Compound & Space group & System & Functional & ¹³C hyperfine A-tensor eigenvalue closest to zero [MHz] & ¹³C hyperfine tensor eigenvalue with the second-largest absolute value [MHz] & Largest-magnitude principal value of the ¹³C hyperfine tensor [MHz] & Core spin-polarisation contribution to the ¹³C Fermi contact term [MHz] \\
\hline
4H-silicon carbide & P6$_{3}$mc, no. 186 & Be substitutional on Si complexed with a Sc substitutional on Si, 4H polytype, charge -2, spin 1/2, on the hexagonal site of Si and the quasi-cubic site of Si, about Cs symmetry, nucleus: C with 3 Si at 1.87 to 1.88 Å, 1 Be at 1.92 Å and 1 Sc at 2.79 Å, 3.2 Å from the atom with the most spin & DFT-HSE06 & 2.18 & 2.90 & 9.31 & -2.45 \\